Formula & Method & Remark & Result \\
\hline
melt-quenched amorphous As$_{30}$Se$_{11}$Te$_{59}$ & r²SCAN with HSE06's shift & a learned potential made the glass & refractive index at 1550 nm 4.416 \\
melt-quenched amorphous Pb$_{0.49}$Te$_{0.51}$O$_{1.51}$ & r2SCAN & a learned potential made the glass & static relative permittivity 22.3 \\
melt-quenched amorphous In$_{0.38}$Zn$_{0.34}$Hf$_{0.28}$O$_{1.47}$ & r²SCAN+rVV10 & a learned potential made the glass & density ρ 7.392 g cm⁻³; Young's modulus 109 GPa; average cation coordination number 5.34; average bond length 2.097 Å; formation energy E$_f$ -2.36 eV atom⁻¹ \\
melt-quenched amorphous Ta$_{0.74}$Si$_{0.26}$O$_{2.37}$ & r²SCAN+rVV10 & a learned potential made the glass & density ρ 5.867 g cm⁻³; Young's modulus 73.1 GPa; average cation coordination number 5.01; average bond length 1.872 Å; formation energy E$_f$ -2.98 eV atom⁻¹ \\